Relaxed structures from a DFT study of S on Ir's site at the 1/2⟨110⟩ 60° dislocation in Ir (Fm-3m)

They can include metastable forms and reference structures, such as a clean host or a free molecule. Learned potentials proposed many of the starting structures, and made any amorphous part.

The defect in the dipole's cell (Ir629S), relaxed in PBEsol with the first 420 atoms held:
630
Lattice="41.2196 0 -0.6772 1.2199 26.5685 0.7014 0 0 8.1259" pbc="T T T"
Ir 24.336 1.26 -0.314
Ir 26.027 3.374 -0.24
Ir 27.737 5.492 -0.171
Ir 22.82 5.698 -0.175
Ir 37.247 5.254 -0.142
Ir 34.148 7.5 -0.118
Ir 38.822 7.468 -0.115
Ir 29.502 7.641 -0.119
Ir 24.94 7.872 -0.109
Ir 20.484 8.04 -0.073
Ir 35.735 9.694 -0.085
Ir 40.367 9.702 -0.11
Ir 31.114 9.81 -0.072
Ir 26.536 10.019 -0.053
Ir 16.011 7.983 0.024
Ir 21.998 10.23 -0.01
Ir 28.119 12.183 -0.007
Ir 23.564 12.403 0.025
Ir 17.475 10.246 0.074
Ir 19.005 12.484 0.07
Ir 25.146 14.57 0.064
Ir 15.953 14.682 0.139
Ir 20.551 14.695 0.09
Ir 22.118 16.889 0.12
Ir 12.946 10.178 0.213
Ir 14.444 12.432 0.158
Ir 11.351 14.57 0.23
Ir 23.715 19.074 0.159
Ir 11.497 7.925 0.259
Ir 9.859 12.287 0.304
Ir 23.893 25.694 0.313
Ir 8.376 9.992 0.387
Ir 5.27 12.09 0.448
Ir 6.76 14.384 0.36
Ir 3.665 16.476 0.445
Ir 2.274 7.549 0.544
Ir 6.922 7.704 0.468
Ir 3.773 9.811 0.503
Ir 2.172 14.21 0.516
Ir 2.463 0.949 0.604
Ir 3.997 3.19 0.607
Ir 0.762 5.301 0.563
Ir 5.506 5.436 0.586
Ir 0.671 11.952 0.553
Ir 7.292 1.122 0.678
Ir 8.803 3.365 0.669
Ir 10.305 5.602 0.677
Ir 12.145 1.304 0.775
Ir 17.028 1.386 0.948
Ir 13.699 3.519 0.879
Ir 21.9 1.357 1.022
Ir 18.641 3.585 1.041
Ir 23.597 3.489 1.104
Ir 15.245 5.711 1.092
Ir 39.614 5.263 1.228
Ir 30.131 5.398 1.186
Ir 25.317 5.599 1.183
Ir 20.22 5.746 1.175
Ir 36.484 7.469 1.239
Ir 41.159 7.496 1.235
Ir 31.819 7.558 1.235
Ir 27.206 7.746 1.238
Ir 18.258 8.008 1.315
Ir 22.705 7.995 1.259
Ir 33.421 9.737 1.276
Ir 38.051 9.682 1.26
Ir 28.818 9.905 1.289
Ir 24.265 10.141 1.319
Ir 19.733 10.259 1.379
Ir 25.842 12.299 1.363
Ir 21.284 12.469 1.398
Ir 22.851 14.649 1.43
Ir 5.482 23.209 1.39
Ir 6.988 25.452 1.382
Ir 13.752 7.978 1.495
Ir 15.216 10.219 1.49
Ir 16.726 12.467 1.462
Ir 13.652 14.636 1.533
Ir 18.251 14.704 1.465
Ir 24.428 16.827 1.468
Ir 15.171 16.891 1.512
Ir 19.802 16.921 1.481
Ir 12.038 19.034 1.535
Ir 16.707 19.131 1.51
Ir 21.382 19.122 1.511
Ir 8.789 21.141 1.481
Ir 13.537 21.285 1.504
Ir 18.272 21.353 1.531
Ir 10.291 23.387 1.456
Ir 15.081 23.522 1.514
Ir 11.82 25.629 1.454
Ir 12.154 12.372 1.579
Ir 9.054 14.484 1.645
Ir 10.546 16.768 1.584
Ir 7.398 18.868 1.626
Ir 23.007 21.306 1.554
Ir 19.867 23.557 1.579
Ir 16.652 25.742 1.564
Ir 21.483 25.749 1.647
Ir 9.222 7.81 1.74
Ir 10.664 10.097 1.656
Ir 7.565 12.187 1.735
Ir 5.95 16.577 1.71
Ir 6.079 9.893 1.807
Ir 4.466 14.286 1.794
Ir 1.602 3.119 1.934
Ir 3.131 5.362 1.928
Ir 4.603 7.618 1.871
Ir 1.461 9.747 1.895
Ir 2.972 12.011 1.86
Ir 4.875 1.031 1.997
Ir 6.399 3.274 1.99
Ir 7.892 5.521 1.958
Ir 9.719 1.218 2.072
Ir 11.224 3.461 2.081
Ir 14.583 1.353 2.225
Ir 19.468 1.397 2.347
Ir 16.165 3.555 2.34
Ir 12.782 5.647 2.277
Ir 24.336 1.26 2.395
Ir 21.138 3.581 2.435
Ir 26.027 3.374 2.469
Ir 27.737 5.492 2.538
Ir 17.706 5.741 2.507
Ir 22.82 5.698 2.534
Ir 37.247 5.254 2.567
Ir 34.148 7.5 2.59
Ir 38.822 7.468 2.594
Ir 29.502 7.641 2.589
Ir 24.94 7.872 2.6
Ir 20.484 8.04 2.636
Ir 35.735 9.694 2.624
Ir 40.367 9.702 2.598
Ir 31.114 9.81 2.636
Ir 16.011 7.983 2.732
Ir 26.536 10.019 2.656
Ir 21.998 10.23 2.698
Ir 28.119 12.183 2.702
Ir 23.564 12.403 2.733
Ir 4.559 25.355 2.693
Ir 17.475 10.246 2.783
Ir 19.005 12.484 2.778
Ir 25.146 14.57 2.772
Ir 15.953 14.682 2.848
Ir 20.551 14.695 2.799
Ir 17.486 16.921 2.847
Ir 22.118 16.889 2.828
Ir 6.395 21.055 2.807
Ir 11.166 21.22 2.848
Ir 7.888 23.301 2.78
Ir 12.688 23.464 2.837
Ir 9.407 25.544 2.772
Ir 12.946 10.178 2.922
Ir 14.444 12.432 2.867
Ir 11.351 14.57 2.938
Ir 12.857 16.839 2.896
Ir 9.711 18.96 2.923
Ir 14.371 19.093 2.871
Ir 19.045 19.142 2.863
Ir 23.715 19.074 2.867
Ir 15.905 21.333 2.87
Ir 20.639 21.343 2.898
Ir 17.475 23.554 2.904
Ir 14.233 25.7 2.857
Ir 11.497 7.925 2.968
Ir 9.859 12.287 3.013
Ir 8.244 16.68 2.993
Ir 22.258 23.529 2.953
Ir 23.893 25.694 3.022
Ir 19.07 25.762 2.969
Ir 8.376 9.992 3.096
Ir 6.76 14.384 3.069
Ir 5.106 18.754 3.079
Ir 6.922 7.704 3.177
Ir 3.773 9.811 3.212
Ir 5.27 12.09 3.156
Ir 2.172 14.21 3.225
Ir 3.665 16.476 3.154
Ir 2.463 0.949 3.312
Ir 3.997 3.19 3.316
Ir 0.762 5.301 3.272
Ir 5.506 5.436 3.295
Ir 2.274 7.549 3.253
Ir 0.671 11.952 3.262
Ir 7.292 1.122 3.386
Ir 8.803 3.365 3.377
Ir 10.305 5.602 3.386
Ir 12.145 1.304 3.484
Ir 13.699 3.519 3.587
Ir 17.028 1.386 3.657
Ir 21.9 1.357 3.731
Ir 18.641 3.585 3.749
Ir 23.597 3.489 3.813
Ir 15.245 5.711 3.801
Ir 39.614 5.263 3.937
Ir 30.131 5.398 3.894
Ir 25.317 5.599 3.892
Ir 20.22 5.746 3.883
Ir 36.484 7.469 3.947
Ir 41.159 7.496 3.944
Ir 31.819 7.558 3.943
Ir 27.206 7.746 3.947
Ir 18.258 8.008 4.023
Ir 22.705 7.995 3.968
Ir 33.421 9.737 3.985
Ir 38.051 9.682 3.968
Ir 28.818 9.905 3.998
Ir 24.265 10.141 4.028
Ir 19.733 10.259 4.088
Ir 25.842 12.299 4.071
Ir 21.284 12.469 4.106
Ir 22.851 14.649 4.139
Ir 5.482 23.209 4.098
Ir 6.988 25.452 4.091
Ir 13.752 7.978 4.203
Ir 15.216 10.219 4.199
Ir 16.726 12.467 4.17
Ir 13.652 14.636 4.241
Ir 18.251 14.704 4.174
Ir 24.428 16.827 4.177
Ir 15.171 16.891 4.221
Ir 19.802 16.921 4.19
Ir 12.038 19.034 4.244
Ir 16.707 19.132 4.218
Ir 21.382 19.122 4.219
Ir 8.789 21.141 4.19
Ir 13.537 21.285 4.213
Ir 18.272 21.353 4.239
Ir 10.291 23.387 4.164
Ir 15.081 23.522 4.222
Ir 11.82 25.629 4.163
Ir 12.154 12.372 4.288
Ir 10.546 16.768 4.292
Ir 7.398 18.868 4.335
Ir 23.007 21.306 4.263
Ir 19.867 23.557 4.287
Ir 16.652 25.742 4.273
Ir 9.222 7.81 4.449
Ir 10.664 10.097 4.365
Ir 7.565 12.187 4.444
Ir 9.054 14.484 4.353
Ir 5.95 16.577 4.419
Ir 21.483 25.749 4.355
Ir 6.079 9.893 4.516
Ir 4.466 14.286 4.503
Ir 1.602 3.119 4.642
Ir 3.131 5.362 4.637
Ir 4.603 7.618 4.579
Ir 1.461 9.747 4.604
Ir 2.972 12.011 4.569
Ir 4.875 1.031 4.705
Ir 6.399 3.274 4.699
Ir 7.892 5.521 4.667
Ir 9.719 1.218 4.78
Ir 11.224 3.461 4.79
Ir 14.583 1.353 4.933
Ir 16.165 3.555 5.048
Ir 12.782 5.647 4.985
Ir 24.336 1.26 5.103
Ir 19.468 1.397 5.056
Ir 21.138 3.581 5.144
Ir 26.027 3.374 5.178
Ir 27.737 5.492 5.246
Ir 17.706 5.741 5.216
Ir 22.82 5.698 5.243
Ir 37.247 5.254 5.275
Ir 34.148 7.5 5.299
Ir 38.822 7.468 5.302
Ir 29.502 7.641 5.298
Ir 24.94 7.872 5.308
Ir 20.484 8.04 5.344
Ir 35.735 9.694 5.333
Ir 40.367 9.702 5.307
Ir 31.114 9.81 5.345
Ir 16.011 7.983 5.441
Ir 26.536 10.019 5.365
Ir 21.998 10.23 5.407
Ir 28.119 12.183 5.411
Ir 23.564 12.403 5.442
Ir 4.559 25.355 5.402
Ir 17.475 10.246 5.492
Ir 19.005 12.484 5.487
Ir 25.146 14.57 5.481
Ir 20.551 14.695 5.508
Ir 22.118 16.889 5.537
Ir 6.395 21.055 5.516
Ir 7.888 23.301 5.489
Ir 12.688 23.464 5.546
Ir 9.407 25.544 5.481
Ir 12.946 10.178 5.63
Ir 14.444 12.432 5.576
Ir 11.351 14.57 5.647
Ir 15.953 14.682 5.556
Ir 12.857 16.839 5.605
Ir 17.486 16.921 5.556
Ir 9.711 18.96 5.631
Ir 14.371 19.093 5.58
Ir 19.045 19.142 5.572
Ir 23.715 19.074 5.576
Ir 11.166 21.22 5.557
Ir 15.905 21.333 5.579
Ir 20.639 21.343 5.607
Ir 17.475 23.554 5.613
Ir 14.233 25.7 5.565
Ir 11.497 7.925 5.676
Ir 9.859 12.287 5.722
Ir 8.244 16.68 5.702
Ir 22.258 23.529 5.662
Ir 23.893 25.694 5.73
Ir 19.07 25.762 5.678
Ir 8.376 9.992 5.804
Ir 6.76 14.384 5.778
Ir 5.106 18.754 5.788
Ir 6.922 7.704 5.885
Ir 3.773 9.811 5.921
Ir 5.27 12.09 5.865
Ir 2.172 14.21 5.933
Ir 3.665 16.476 5.862
Ir 2.463 0.949 6.021
Ir 3.997 3.19 6.024
Ir 0.762 5.301 5.981
Ir 5.506 5.436 6.003
Ir 2.274 7.549 5.961
Ir 0.671 11.952 5.971
Ir 7.292 1.122 6.095
Ir 8.803 3.365 6.086
Ir 10.305 5.602 6.094
Ir 12.145 1.304 6.192
Ir 13.699 3.519 6.296
Ir 17.028 1.386 6.366
Ir 21.9 1.357 6.439
Ir 23.597 3.489 6.521
Ir 18.641 3.585 6.458
Ir 15.245 5.711 6.509
Ir 39.614 5.263 6.645
Ir 30.131 5.398 6.603
Ir 25.317 5.599 6.6
Ir 20.22 5.746 6.592
Ir 36.484 7.469 6.656
Ir 41.159 7.496 6.652
Ir 31.819 7.558 6.652
Ir 27.206 7.746 6.655
Ir 18.258 8.008 6.732
Ir 22.705 7.995 6.677
Ir 33.421 9.737 6.694
Ir 38.051 9.682 6.677
Ir 28.818 9.905 6.707
Ir 24.265 10.141 6.737
Ir 19.733 10.259 6.796
Ir 25.842 12.299 6.78
Ir 21.284 12.469 6.815
Ir 22.851 14.649 6.848
Ir 5.482 23.209 6.807
Ir 6.988 25.452 6.799
Ir 13.752 7.978 6.912
Ir 15.216 10.219 6.908
Ir 16.726 12.467 6.879
Ir 18.251 14.704 6.882
Ir 24.428 16.827 6.886
Ir 15.171 16.891 6.929
Ir 19.802 16.921 6.899
Ir 16.707 19.132 6.927
Ir 21.382 19.122 6.928
Ir 8.789 21.141 6.899
Ir 13.537 21.285 6.922
Ir 18.272 21.353 6.948
Ir 10.291 23.387 6.873
Ir 15.081 23.522 6.931
Ir 11.82 25.629 6.871
Ir 12.154 12.372 6.997
Ir 13.652 14.636 6.95
Ir 10.546 16.768 7.001
Ir 7.398 18.868 7.043
Ir 12.038 19.034 6.952
Ir 23.007 21.306 6.971
Ir 19.867 23.557 6.996
Ir 16.652 25.742 6.982
Ir 10.664 10.097 7.074
Ir 9.054 14.484 7.062
Ir 5.95 16.577 7.128
Ir 21.483 25.749 7.064
Ir 9.222 7.81 7.158
Ir 6.079 9.893 7.224
Ir 7.565 12.187 7.153
Ir 4.466 14.286 7.211
Ir 3.131 5.362 7.346
Ir 4.603 7.618 7.288
Ir 1.461 9.747 7.313
Ir 2.972 12.011 7.277
Ir 4.875 1.031 7.414
Ir 1.602 3.119 7.351
Ir 6.399 3.274 7.407
Ir 7.892 5.521 7.376
Ir 9.719 1.218 7.489
Ir 11.224 3.461 7.498
Ir 14.583 1.353 7.642
Ir 12.782 5.647 7.694
Ir 19.468 1.397 7.765
Ir 16.165 3.555 7.757
Ir 21.138 3.581 7.852
Ir 17.706 5.741 7.925
Ir 4.559 25.355 8.11
Ir 6.395 21.055 8.225
Ir 7.888 23.301 8.198
Ir 9.407 25.544 8.19
Ir 12.857 16.839 8.313
Ir 17.486 16.921 8.265
Ir 9.711 18.96 8.34
Ir 14.371 19.093 8.289
Ir 19.045 19.142 8.28
Ir 11.166 21.22 8.266
Ir 15.905 21.333 8.287
Ir 20.639 21.343 8.316
Ir 12.688 23.464 8.254
Ir 17.475 23.554 8.321
Ir 14.233 25.7 8.274
Ir 8.244 16.68 8.411
Ir 22.258 23.529 8.371
Ir 19.07 25.762 8.387
Ir 5.106 18.754 8.497
Ir 29.188 1.042 -0.286
Ir 34.02 0.851 -0.247
Ir 38.861 0.863 -0.176
Ir 35.642 3.048 -0.183
Ir 30.857 3.165 -0.216
Ir 32.511 5.317 -0.159
Ir 40.428 3.072 -0.127
Ir 37.291 11.9 -0.067
Ir 38.822 14.132 -0.06
Ir 40.336 16.371 -0.084
Ir 41.807 18.614 -0.074
Ir 32.692 11.985 -0.034
Ir 34.265 14.157 -0.003
Ir 29.707 14.352 0.034
Ir 35.822 16.368 0.014
Ir 31.28 16.509 0.076
Ir 26.727 16.739 0.106
Ir 37.308 18.609 0.086
Ir 32.877 18.668 0.131
Ir 28.337 18.899 0.154
Ir 30.117 21.05 0.21
Ir 25.375 21.24 0.207
Ir 40.302 20.879 0.305
Ir 31.869 23.149 0.282
Ir 27.046 23.382 0.271
Ir 28.725 25.503 0.341
Ir 36.979 22.957 0.374
Ir 33.59 25.267 0.388
S 35.279 21.425 0.539
Ir 41.82 23.081 0.497
Ir 38.498 25.216 0.454
Ir 36.432 0.831 1.134
Ir 31.611 0.93 1.086
Ir 26.763 1.153 1.054
Ir 28.448 3.265 1.126
Ir 38.03 3.045 1.194
Ir 33.255 3.086 1.153
Ir 34.88 5.269 1.203
Ir 34.991 11.924 1.306
Ir 39.589 11.915 1.263
Ir 30.4 12.073 1.333
Ir 36.544 14.12 1.324
Ir 41.103 14.157 1.251
Ir 38.077 16.353 1.328
Ir 3.978 20.986 1.344
Ir 2.143 25.287 1.279
Ir 31.985 14.242 1.37
Ir 27.428 14.463 1.404
Ir 33.552 16.401 1.403
Ir 29.011 16.632 1.448
Ir 35.09 18.565 1.42
Ir 39.555 18.597 1.377
Ir 30.622 18.794 1.502
Ir 26.034 18.999 1.512
Ir 37.966 20.825 1.628
Ir 32.45 20.909 1.578
Ir 27.745 21.151 1.565
Ir 29.448 23.28 1.635
Ir 24.647 23.469 1.613
Ir 34.203 23.067 1.725
Ir 31.147 25.388 1.712
Ir 26.305 25.607 1.684
Ir 2.838 18.652 1.846
Ir 39.383 23.056 1.783
Ir 36.029 25.192 1.771
Ir 0.057 0.896 1.912
Ir 1.385 16.406 1.879
Ir 40.934 25.255 1.868
Ir 29.188 1.042 2.423
Ir 34.021 0.853 2.463
Ir 38.855 0.857 2.533
Ir 35.644 3.049 2.526
Ir 30.859 3.161 2.492
Ir 32.511 5.316 2.55
Ir 1.522 20.936 2.464
Ir 40.429 3.072 2.582
Ir 37.291 11.902 2.643
Ir 38.822 14.131 2.65
Ir 40.337 16.371 2.626
Ir 41.807 18.612 2.635
Ir 32.691 11.983 2.674
Ir 34.263 14.154 2.703
Ir 29.709 14.352 2.742
Ir 35.819 16.352 2.719
Ir 3.057 23.124 2.671
Ir 31.287 16.514 2.783
Ir 26.725 16.738 2.814
Ir 37.296 18.601 2.785
Ir 32.875 18.653 2.831
Ir 28.336 18.898 2.862
Ir 35.248 20.852 2.872
Ir 30.106 21.05 2.936
Ir 25.367 21.24 2.916
Ir 40.32 20.885 3.02
Ir 31.853 23.161 3.014
Ir 27.041 23.382 2.98
Ir 36.898 22.995 3.079
Ir 33.585 25.284 3.119
Ir 28.724 25.503 3.051
Ir 41.816 23.089 3.205
Ir 38.479 25.208 3.159
Ir 36.436 0.836 3.844
Ir 31.609 0.934 3.81
Ir 26.763 1.154 3.764
Ir 28.447 3.265 3.834
Ir 38.032 3.046 3.903
Ir 33.256 3.083 3.863
Ir 34.879 5.27 3.912
Ir 34.991 11.926 4.014
Ir 39.59 11.914 3.972
Ir 30.4 12.073 4.042
Ir 36.54 14.145 4.034
Ir 41.104 14.156 3.959
Ir 38.079 16.359 4.034
Ir 2.143 25.287 3.989
Ir 31.984 14.24 4.079
Ir 27.43 14.466 4.113
Ir 33.555 16.399 4.114
Ir 39.551 18.606 4.09
Ir 3.976 20.985 4.054
Ir 29.013 16.631 4.156
Ir 35.087 18.56 4.156
Ir 30.62 18.785 4.206
Ir 26.035 18.999 4.221
Ir 32.622 20.935 4.277
Ir 37.866 20.854 4.315
Ir 27.747 21.152 4.274
Ir 29.449 23.281 4.346
Ir 24.646 23.47 4.322
Ir 34.358 23.02 4.402
Ir 31.143 25.39 4.422
Ir 26.305 25.607 4.393
Ir 39.363 23.047 4.485
Ir 36.043 25.191 4.478
Ir 0.054 0.894 4.621
Ir 1.386 16.405 4.589
Ir 2.839 18.653 4.554
Ir 40.927 25.25 4.578
Ir 29.188 1.042 5.134
Ir 34.027 0.846 5.175
Ir 38.854 0.856 5.242
Ir 35.644 3.048 5.234
Ir 30.854 3.168 5.199
Ir 1.502 20.94 5.17
Ir 40.427 3.07 5.291
Ir 32.511 5.317 5.258
Ir 37.29 11.903 5.348
Ir 40.337 16.371 5.333
Ir 41.81 18.609 5.341
Ir 32.692 11.983 5.383
Ir 38.821 14.133 5.356
Ir 34.262 14.154 5.416
Ir 35.821 16.346 5.434
Ir 3.061 23.122 5.38
Ir 29.708 14.353 5.451
Ir 31.287 16.513 5.494
Ir 26.726 16.739 5.523
Ir 37.291 18.612 5.514
Ir 32.867 18.652 5.547
Ir 28.338 18.898 5.57
Ir 35.338 20.815 5.577
Ir 30.117 21.047 5.612
Ir 25.366 21.24 5.623
Ir 40.316 20.883 5.719
Ir 31.885 23.153 5.706
Ir 27.036 23.382 5.689
Ir 36.846 22.975 5.789
Ir 33.599 25.257 5.808
Ir 28.723 25.501 5.759
Ir 41.815 23.087 5.914
Ir 38.476 25.205 5.87
Ir 31.612 0.93 6.505
Ir 26.763 1.153 6.472
Ir 28.448 3.266 6.543
Ir 36.431 0.83 6.553
Ir 38.029 3.044 6.611
Ir 33.254 3.087 6.57
Ir 34.88 5.269 6.621
Ir 34.991 11.924 6.722
Ir 39.589 11.914 6.68
Ir 30.4 12.072 6.75
Ir 36.544 14.12 6.745
Ir 41.103 14.156 6.666
Ir 38.078 16.355 6.74
Ir 2.142 25.287 6.696
Ir 31.983 14.24 6.79
Ir 27.428 14.463 6.822
Ir 33.551 16.401 6.823
Ir 39.555 18.603 6.791
Ir 3.985 20.985 6.763
Ir 29.011 16.63 6.864
Ir 35.077 18.559 6.87
Ir 30.621 18.794 6.918
Ir 26.035 18.999 6.929
Ir 37.898 20.834 6.989
Ir 32.456 20.897 6.97
Ir 27.745 21.151 6.979
Ir 29.45 23.279 7.049
Ir 24.644 23.469 7.032
Ir 34.29 22.941 7.065
Ir 31.152 25.386 7.127
Ir 26.304 25.606 7.101
Ir 39.377 23.046 7.185
Ir 36.043 25.182 7.196
Ir 0.056 0.894 7.329
Ir 1.385 16.405 7.298
Ir 2.838 18.654 7.263
Ir 40.931 25.25 7.285
Ir 1.512 20.937 7.876
Ir 3.058 23.122 8.086
